{"compound": "ordered CsBr0.5Cl0.5", "space_group": "R-3m", "system": "(11-20) facet, 5.0 Å slab", "method": "LAK", "remark": "doubtful: it includes the strain energy of another functional's geometry", "surface energy σ [J m⁻²]": 0.2}
{"compound": "WMoN2", "space_group": "P3m1", "system": "(11-20) surface, 5.6 Å film", "method": "r2SCAN meta-GGA", "remark": "doubtful: it includes the strain energy of another functional's geometry", "surface energy σ [J m⁻²]": 2.5}
{"compound": "SnO2", "space_group": "P3221", "system": "(0001) surface, 8.3 Å film", "method": "SCAN", "remark": "doubtful: it includes the strain energy of another functional's geometry", "surface energy σ [J m⁻²]": 0.6}
{"compound": "fcc platinum", "system": "(001) facet, 9.9 Å slab", "measured": "Pt (Fm-3m): mean surface energy 2.28 J/m² (solid at melting point)", "method": "DFT (PBE)", "surface energy σ [J m⁻²]": 1.9}
{"compound": "molybdenum phosphide", "space_group": "P-6m2", "system": "(11-20) facet, 14.6 Å slab", "method": "DFT (PBEsol)", "remark": "doubtful: it includes the strain energy of another functional's geometry", "surface energy σ [J m⁻²]": 2.7}
{"compound": "cobalt cadmium silicide (Co2CdSi)", "space_group": "P4/mmm", "system": "(110) facet, 5.9 Å slab", "method": "SevenNet-0 (machine-learned potential)", "surface energy σ [J m⁻²]": 1.4}
{"compound": "eta-AuSn4", "space_group": "Ccce", "system": "(001) facet, 9.8 Å slab", "method": "DFT (PBEsol)", "surface energy σ [J m⁻²]": 0.6}
{"compound": "vanadium gallium sulfide (V4GaS8)", "space_group": "F-43m", "system": "(001) facet, 9.8 Å slab", "method": "DFT (PBEsol)", "remark": "doubtful: it includes the strain energy of another functional's geometry", "surface energy σ [J m⁻²]": 0.5}
{"compound": "Li2O", "space_group": "Fm-3m", "system": "(111) surface, 10.7 Å film", "method": "DFT (PBEsol)", "remark": "doubtful: it includes the strain energy of another functional's geometry", "surface energy σ [J m⁻²]": 0.6}
{"compound": "Ge2SbAuTe5", "space_group": "P3m1", "system": "(11-20) facet, 6.3 Å slab", "method": "DFT (PBE)", "surface energy σ [J m⁻²]": 0.2}
{"compound": "omega-titanium", "system": "(0001) facet, 10.3 Å slab", "measured": "Ti (phase not stated): mean surface energy 1.69 J/m² (at melting point)", "method": "DFT (PBEsol)", "surface energy σ [J m⁻²]": 2.7}
{"compound": "NaLiTi2O4", "space_group": "C2/m", "system": "(010) surface, 5.8 Å film", "method": "DFT-LDA", "remark": "doubtful: it includes the strain energy of another functional's geometry", "surface energy σ [J m⁻²]": 1.8}
{"compound": "lithium thiophosphate", "space_group": "I-42m", "system": "(100) facet, 14.0 Å slab", "method": "PET-OMat-S (machine-learned potential)", "surface energy σ [J m⁻²]": 0.4}
{"compound": "YGa2 intermetallic", "space_group": "P6/mmm", "system": "(11-20) facet, 8.5 Å slab", "method": "PET-OMAD-S (machine-learned potential)", "surface energy σ [J m⁻²]": 1.2}
{"compound": "β-gallium oxide", "system": "(100) facet, 6.0 Å slab", "method": "DFT-LDA", "remark": "doubtful: it includes the strain energy of another functional's geometry", "surface energy σ [J m⁻²]": 0.8}
{"compound": "ordered MgSe0.4Te0.6", "space_group": "C2/m", "system": "(100) facet, 13.7 Å slab", "method": "r2SCAN meta-GGA", "surface energy σ [J m⁻²]": 0.4}
{"compound": "BiCuSeO", "space_group": "P4/nmm", "system": "(100) surface, 4.0 Å film", "method": "MACE-MPA-0+D3(BJ) (machine-learned potential)", "surface energy σ [J m⁻²]": 0.7}
{"compound": "HfGe2", "space_group": "Cmcm", "system": "(001) surface, 9.4 Å film", "method": "vdW-DF", "remark": "doubtful: it includes the strain energy of another functional's geometry", "surface energy σ [J m⁻²]": 0.9}
{"compound": "SrAl4 intermetallic", "space_group": "I4/mmm", "system": "(100) facet, 4.4 Å slab", "method": "DFT (PBEsol)", "surface energy σ [J m⁻²]": 1.0}
{"compound": "Pb6SeS5", "space_group": "C2/m", "system": "(010) surface, 6.4 Å film", "method": "DFT (PBE)", "surface energy σ [J m⁻²]": 0.6}
{"compound": "RbFeMo2O8", "space_group": "P-3m1", "system": "(10-10) surface, 4.9 Å film", "method": "PET-OMat-S (machine-learned potential)", "surface energy σ [J m⁻²]": 1.8}
{"compound": "magnesium titanium oxide (Mg2Ti3O8)", "space_group": "C2/m", "system": "(100) facet, 9.7 Å slab", "method": "SevenNet-0 (machine-learned potential)", "surface energy σ [J m⁻²]": 0.7}
{"compound": "antifluorite potassium hexachloroplatinate", "system": "(110) facet, 13.7 Å slab", "method": "PET-OMat-S (machine-learned potential)", "surface energy σ [J m⁻²]": 0.1}
{"compound": "CdPbSeTe", "space_group": "P3m1", "system": "(11-20) facet, 11.6 Å slab", "method": "DFT (PBEsol)", "surface energy σ [J m⁻²]": 0.2}